- Zn5S3Te2 [R3m, rhombohedral], bismuth substitutional on sulfur (site 3 of 3), 1 out of 12: DFT-HSE06 calculated occupied-unoccupied gap 0.000 eV
- SnGe4O9 [C2, monoclinic], neutral copper at an interstitial site, simulation box of 28 atoms: DD-r2SCANH calculated occupied-unoccupied gap 1.917 eV, total spin magnetic moment of the cell 1 μB, largest atomic spin magnetic moment 0.158 μB
- Mg3Y2Si3N8 [Pm, monoclinic], neutral yttrium self-interstitial, simulation box of 32 atoms: DFT-HSE06 calculated occupied-unoccupied gap 1.008 eV, total spin magnetic moment of the cell 1 μB, largest atomic spin magnetic moment 0.095 μB
- Al3As2Sb [Pm], neutral As vacancy (site 3 of 4), 48-atom cell: DFT-PBEsol calculated occupied-unoccupied gap 0.000 eV
- potassium bromide (KBr3) [R-3m, rhombohedral], neutral bromine vacancy (4-fold site), simulation box of 32 atoms: DFT-HSE06 calculated occupied-unoccupied gap 1.962 eV, total spin magnetic moment of the cell 1 μB, largest atomic spin magnetic moment 0.431 μB
- gamma-TeO2 [P212121], P substituting for O (next to 1 Te), 6.25% P: DD-RSH-CAM calculated occupied-unoccupied gap 2.360 eV, total spin magnetic moment of the cell 1 μB, largest atomic spin magnetic moment 0.543 μB
- Hf2Sn2S7Se [Pm, monoclinic]: DFT-PBEsol calculated occupied-unoccupied gap 0.000 eV
- beta-Li3TaO4 [C2/c], Pd substituting for Li (site 1 of 3), 1 in 12: DFT-PBEsol calculated occupied-unoccupied gap 0.433 eV
- lead hafnium titanium oxide (Pb4Hf3TiO12) [Pm, monoclinic], aluminum substitutional on lead (site 3 of 3), 1 out of 8: DD-r2SCANH calculated occupied-unoccupied gap 2.378 eV, total spin magnetic moment of the cell 1 μB, largest atomic spin magnetic moment 0.134 μB
- lanthanum copper hafnium nitride (LaCuHf2N4) [Cmcm, orthorhombic], arsenic substitutional on nitrogen (next to 4 Hf), 1 out of 16: DFT-PBEsol calculated occupied-unoccupied gap 0.058 eV, calculated largest E_g near the Fermi energy 0.261 eV
- GaAlAsSb [P3m1, trigonal]: DFT-r2SCAN calculated occupied-unoccupied gap 0.070 eV
- In6AlPSb6 [P1, triclinic], neutral antimony vacancy (site 6 of 6), simulation box of 28 atoms: DFT (LDA) calculated occupied-unoccupied gap 0.000 eV